one chlorine atom replacing a host atom in the outermost atomic plane of the stepped (10-15) face of ruthenium, chlorine relaxes away from the ideal site
functional: r²SCAN+rVV10 on rescaled rev-vdW-DF2 geometries
remark: the same calculation in rev-vdW-DF2 missed its lab check on pure metals
substitution energy (Cl taken from gaseous HCl minus ½ H2, Ru returned to solid Ru): -1.39 eV
segregation energy (from the like site 3.9 Å deep, negative if this site is favored): -5.85 eV

the gas-phase reaction CH2CHCHCCCH2 → CH2CCHCCCH2 + H
functional: a collision-limit estimate on ωB97M-V//PBE0-D3(BJ) with Lindemann falloff
remark: not checked against measurements
log10 of an upper bound on the rate constant in s⁻¹ (300 °C, in 100 Pa of N2): -16.7

amorphous mixed oxide of indium, gallium and zinc in the atomic proportions 1:1:4, O atom (bonded to 1 Ga and 3 Zn; 3.43 Å from the defect) at an O vacancy (charge 0; the missing O was bonded to 1 In, 1 Ga and 2 Zn; nearest metals Ga at 1.6 Å, Zn at 1.7 Å, In at 2.4 Å, Zn at 2.6 Å and Zn at 3.3 Å)
functional: LAK on r²SCAN geometries
remark: such values missed their lab check; a learned potential made the glass
quadrupole coupling C_Q of ¹⁷O: 2.44 MHz

zinc-blende AlP, carbon-on-aluminum substitution (CAl)
functional: HSE06
distance from the C atom to its nearest neighbour, P (charge +1): 2.01 Å
displacement of the C atom from the lattice site (charge +1): 0.01 Å
distance from the C atom to its nearest neighbour, P (charge 0): 2.00 Å
displacement of the C atom from the lattice site (charge 0): 0.02 Å
distance from the C atom to its nearest neighbour, P (charge -1): 2.04 Å
displacement of the C atom from the lattice site (charge -1): 0.01 Å

β-Si3N4 [P63/m], P on Si's site, charge -2, spin 1/2, about C1 symmetry, nucleus: N with 2 Si at 1.73 Å and 1 P at 1.76 Å, 1.76 Å from the atom with the most spin
functional: HSE06
remark: this charge is never the stable one
principal ¹⁴N hyperfine value (smallest in size): -1.31 MHz
principal ¹⁴N hyperfine value (middle in size): -1.78 MHz
principal ¹⁴N hyperfine value (largest in size): 6.24 MHz
core-polarization part of the isotropic ¹⁴N hyperfine coupling: -2.17 MHz

AlN(10-10) with 1 ML NH2 atop surface Al and 1 ML H atop surface N (one per site), band of the bend of NH bonded to three Al (the lower in wavenumber of 2 such; one mode per cell) at the reacting site after the step N-H* + MoO2Cl2 → N-MoO2Cl* + HCl, A_cell = 0.9 nm²
functional: GGA-PBEsol
remark: the product may have lower forms
harmonic wavenumber: 969 cm-1

amorphous mixed oxide of indium, gallium and zinc in the atomic proportions 1:2:1, Ga atom (neighbours O at 1.87, 1.87, 1.90, 1.92 and 2.17 Å; nearest metal Zn at 3.08 Å; 4.19 Å from the defect) at an O vacancy (charge +1; the missing O was bonded to 3 Ga; nearest metals Ga at 1.7 Å, Ga at 2.7 Å, Ga at 3.2 Å, Zn at 3.3 Å and Zn at 3.4 Å)
functional: r²SCAN
remark: not checked against measurements; a learned potential made the glass; this method's Ga and In couplings were 30 to 70% too small in two measured radicals; the isotropic part lacks core polarization; this form is never the stable one in HSE06
isotropic ⁶⁹Ga hyperfine coupling: 66.4 MHz
principal ⁶⁹Ga hyperfine value (smallest in size): 65.2 MHz
principal ⁶⁹Ga hyperfine value (middle in size): 66.0 MHz
principal ⁶⁹Ga hyperfine value (largest in size): 68.2 MHz

interstitial H in amorphous In-Ga-Zn-O with an In:Ga:Zn atomic ratio of 1:1:2, q = -1, d(H–Zn) = 1.60 Å, 1.91 Å, d_min(H···O) = 2.60 Å
functional: r²SCAN
remark: a learned potential made the glass; this method's wavenumbers just missed their lab check
highest harmonic wavenumber of H: 1612 cm-1
Bader charge of H: -0.44 e

gas-phase negative ion formation via e⁻ + SbH2Br → SbH2 + Br⁻
functional: CCSD(T)//ωB97X-D3(BJ)
remark: not checked against measurements
thermochemical threshold energy at 0 K: -0.63 eV

Sr/Si co-substituted wurtzite AlN with cation-site fractions of 4.17% Sr and 4.17% Si, σ = 0, single SQS configuration, Al44Sr2Si2N48
functional: r²SCAN+rVV10
mean Born effective charge of Al (perpendicular to c): 2.55 e
mean Born effective charge of Al (along c): 2.70 e
mean Born effective charge of Sr (perpendicular to c): 2.32 e
mean Born effective charge of Sr (along c): 2.32 e
mean Born effective charge of Si (perpendicular to c): 3.08 e
mean Born effective charge of Si (along c): 3.22 e

a-Al2O3 slab with 7.2 surface OH per nm², reaction FC6H4NH2 → C6H5FN* + H* (by N-H scission), slab cell with a surface area of 1.11 nm²
functional: r²SCAN+rVV10
remark: this method missed its lab check on barriers; one patch of a glass that a learned potential made; the slab has a lower form
activation barrier (from the adsorbed state): 1.26 eV
transition-state energy (relative to the separated reactants): -0.19 eV

Mo(110)-(2×1) with 0.5 ML of O in threefold hollow sites, N atom (in H3N2; bonded to 2 H and N, and to Mo of the surface) of the adsorbed product of the step N2H4 → NHNH2* + H* (N2H4 dissociates at a bond to H), coverage 0.89 × 10¹⁴ cm⁻²
functional: r²SCAN ΔSCF on r²SCAN+rVV10 geometries
remark: not checked against measurements; the product may have lower forms
core-level N 1s binding-energy shift (relative to N bonded to 2 H and N in gaseous N2H4, after adding the adsorbate-free surface's work function): -0.25 eV
initial-state part of the N 1s shift (relative to N bonded to 2 H and N in gaseous N2H4, after adding the adsorbate-free surface's work function): 3.14 eV
final-state (screening) part of the N 1s shift (relative to N bonded to 2 H and N in gaseous N2H4, after adding the adsorbate-free surface's work function): -3.39 eV

wurtzite ZnO, nitrogen at an interstitial site (N_i), charge +2, spin 1/2, about Cs symmetry, nucleus: O with 1 N at 1.36 Å and 1 Zn at 2.04 Å, 1.36 Å from the atom with the most spin
functional: r²SCAN on HSE06 geometries
remark: this charge is never the stable one
quadrupole coupling eQVzz/h of ¹⁷O: -11.2 MHz
net spin on the atom (in its Voronoi cell): 0.134 electrons

Si(001)–SiO2 interface, O atom (bonded to 2 Si at 1.60 to 1.65 Å with an angle of 129°; 3.4 Å from the defect's centre; 1.4 Å into the amorphous SiO2 from the interface) at a Si dangling bond (backed by three Si, a model of the Pb1 centre) (charge -1; 0.4 Å into the Si from the interface) in a stack
functional: r²SCAN ΔSCF on HSE06 geometries
remark: atoms' shifts narrowly missed their lab check; one small model of the interface
core-level O 1s binding-energy shift (relative to the same atom without the defect): -0.80 eV

Al0.67Sc0.33N in the flat-layer P6_3/mmc-type hexagonal structure (planarity imposed), 8.33% of cation sites occupied by Y, epitaxially strained to the (0001) plane of the wurtzite phase at +1% biaxial strain, single Al28Sc16Y4N48 SQS
functional: r²SCAN
remark: not checked against measurements
lattice constant a: 3.362 Å
lattice constant c: 4.542 Å

amorphous In-Zn oxide (In:Zn = 1:1), In atom (neighbours O at 2.15, 2.15, 2.20, 2.21, 2.28 and 2.32 Å; nearest metal Zn at 3.11 Å; 3.64 Å from the defect) at interstitial H (charge 0; as H on metal; nearest metals Zn at 1.7 Å, In at 2.1 Å, Zn at 2.4 Å, Zn at 2.9 Å and In at 3.0 Å)
functional: LAK on r²SCAN geometries
remark: a learned potential made the glass; the structure isn't a minimum in HSE06; the isotropic part lacks core polarization; this form is never the stable one in HSE06
isotropic ¹¹⁵In hyperfine coupling: -36.5 MHz
principal ¹¹⁵In hyperfine value (smallest in size): -35.8 MHz
principal ¹¹⁵In hyperfine value (middle in size): -36.3 MHz
principal ¹¹⁵In hyperfine value (largest in size): -37.3 MHz

antiparallel bilayer of CdI2-type PbCl2 on InSe in AbbA BaC stacking, stacking notation starts at the bottom, capitals mark anions, common in-plane lattice imposed on the layers
functional: rev-vdW-DF2
remark: not checked against measurements; sensitive to the choice of valence shells
interlayer spacing between the facing atomic planes: 2.978 Å

InGaZnO4 quenched into the amorphous state at 270 K ps⁻¹, Zn atom (neighbours O at 1.93, 1.94, 1.97 and 2.11 Å; nearest metal Ga at 3.08 Å; 2.49 Å from the defect) at interstitial H (charge +1; as a hydroxyl; nearest metals Zn at 2.5 Å, Zn at 2.5 Å, In at 2.7 Å, Ga at 3.0 Å and Ga at 3.0 Å)
functional: r²SCAN ΔSCF
remark: not checked against measurements; a learned potential made the glass; without the cell's charged background, about 0.2 eV higher per unit of positive charge
core-level Zn 2p binding-energy shift (relative to its element's mean in the defect-free film): 0.44 eV

Si(110), with one H on each top Si atom, reaction Si-H* + B2H6 → Si-B2H5* + H2, 1.25 nm² cell, gas at 10 Pa
functional: transition-state theory on ωB97M-V//r²SCAN+rVV10
remark: r2SCAN+rVV10 missed its lab check on sticking probabilities; a lower path may exist
log10 of the net rate per site in s⁻¹, ignoring competing reactions (150 °C): -20.2
log10 of the net rate per site in s⁻¹, ignoring competing reactions (250 °C): -16.0
log10 of the net rate per site in s⁻¹, ignoring competing reactions (350 °C): -13.2
log10 of the net rate per site in s⁻¹, ignoring competing reactions (450 °C): -11.1

solute Si(OSiH3)3-GeH3 in liquid H2O, starting species, no attack yet on the dash-marked bond
functional: B3LYP-D4/C-PCM
Si-Ge distance (bond to the leaving group): 2.369 Å

the gas-phase reaction Ru(EtCp)Et(CO)2 → RuEt(CO)2 + EtCp
functional: a collision-limit estimate on ωB97M-V//PBE0-D3(BJ)
remark: not checked against measurements; unsure, as CCSD(T) disagrees
log10 of an upper bound on the high-pressure rate constant in s⁻¹ (200 °C): -19.1
log10 of an upper bound on the high-pressure rate constant in s⁻¹ (300 °C): -12.1
log10 of an upper bound on the high-pressure rate constant in s⁻¹ (400 °C): -7.1

gas-phase reaction MoOCl4 + C6H5OH → MoO(OC6H5)Cl3 + HCl, second reactant: a molecular model of a phenolic hydroxyl; surface modeled: an oxidised carbon mask, or a resist
functional: r²SCAN-D4//ωB97X-D3(BJ)
remark: not checked against measurements
reaction enthalpy at 298 K: -40.6 kJ/mol

gas-phase reaction GaH2(vinyl) → GaH2 + vinyl
functional: a collision-limit estimate on ωB97M(2)//PBE0-D3(BJ)
remark: not checked against measurements
log10 of an upper bound on the high-pressure rate constant in s⁻¹ (200 °C): -21.5
log10 of an upper bound on the high-pressure rate constant in s⁻¹ (300 °C): -14.6
log10 of an upper bound on the high-pressure rate constant in s⁻¹ (400 °C): -9.7

TiCu2P [I41/amd], r2SCAN structure
functional: GGA-PBEsol
product ρλ of resistivity and mean free path (constant mean free path, along a): 15.2 ×10⁻¹⁶ Ω m²
product ρλ of resistivity and mean free path (constant mean free path, along c): 22.8 ×10⁻¹⁶ Ω m²
product ρλ of resistivity and mean free path (constant mean free path, from the conductivity's mean over directions): 17.1 ×10⁻¹⁶ Ω m²

elementary step cyclo[CCCHCHCHCH]* → cyclo[CCCCHCHCH]* + H* over Si-terminated WSi2(112) (tetragonal phase)
functional: RPBE//rev-vdW-DF2
remark: a much lower path may exist
activation barrier from the adsorbed reactant: 1.60 eV

a-GaZnO (Ga:Zn = 2:1), Ga atom (bonded to 4 O; 2.70 Å from the defect) at interstitial H (charge -1; as a hydroxyl; nearest metals Ga at 2.4 Å, Zn at 2.4 Å, Ga at 2.7 Å, Ga at 2.9 Å and Ga at 2.9 Å)
functional: LAK on r²SCAN geometries
remark: such values missed their lab check; a learned potential made the glass; metals trap two of the electrons, and in HSE06 such forms are almost never as stable as charge +1; includes a lasting rearrangement of the glass
quadrupole coupling C_Q of ⁷¹Ga: -21.4 MHz

zinc-blende GaAs [F-43m], vacancy–nitrogen complex (VGa–NAs), charge -1, spin 1, about Cs symmetry, nucleus: Ga with 4 As at 2.44 to 2.47 Å, 2.44 Å from the atom with the most spin, mean of 2 alike
functional: r²SCAN on HSE06 geometries
net spin on the atom (in its Voronoi cell): 0.011 electrons

Ir(C2H4)2(acac) adsorbed on Ir(211) precovered with 4.4 Al per nm², 1.82 nm² cell, acac: acetylacetonate
functional: rev-vdW-DF2
remark: this method missed its lab check on clean surfaces; an adsorbed state may be short-lived; it may split as it lands
change in adsorption energy from the clean surface (positive if weaker): 0.30 eV

gas-phase EI fragmentation SF2Cl + e⁻ → [SF2]⁺ + Cl + 2e⁻
functional: CCSD(T)//ωB97X-D3(BJ)
remark: not checked against measurements
thermochemical threshold energy at 0 K: 10.98 eV

Co on free-standing pristine 1L 1H-WSe2 under +2% biaxial strain (tensile), adatom at its adsorption site, supercell with 81 sheet atoms
functional: HSE06+rVV10 on r²SCAN+rVV10 geometries
highest filled level relative to the vacuum (on the atom's side): -4.45 eV
lowest empty level relative to the vacuum (on the atom's side): -3.73 eV

amorphous mixed oxide of indium, gallium and zinc in the atomic proportions 3:1:2, O atom (bonded to 3 In and 1 Zn at 1.99 to 2.24 Å), quenched structure 3, no defects
functional: LAK on r²SCAN geometries
remark: such values missed their lab check; a learned potential made the glass
quadrupole coupling C_Q of ¹⁷O: 2.34 MHz

clean GaN (11-20), reaction Be (adatom) + Ga (top layer) → Be (top layer) + Ga (adatom) (an adatom's exchange into the top layer), lateral cell area of 1.14 nm²
functional: rev-vdW-DF2//r²SCAN+rVV10
remark: not checked against measurements
reaction energy: -2.03 eV